First-principles data

## amorphous HfO2 surface with an OH density of 6.7 nm⁻², dimethylbis(methylcyclopentadienyl)hafnium adsorbed on a full inhibitor layer of acetylacetone (enol) (bound by Hacac + OH* → C5H7O2* + H2O; 3.3 per nm²), 1.19 nm² of surface per supercell
transition-state theory on ωB97M-V//r2SCAN+rVV10 results
remark: not checked against measurements; one patch of a glass that a learned potential made; with estimated vibrations
kB T² d ln k_des/dT for molecular desorption at 250 °C: 0.71 eV
log10(k_des/s⁻¹) for molecular desorption at 150 °C: 9.8
log10(k_des/s⁻¹) for molecular desorption at 250 °C: 11.5
log10(k_des/s⁻¹) for molecular desorption at 350 °C: 12.6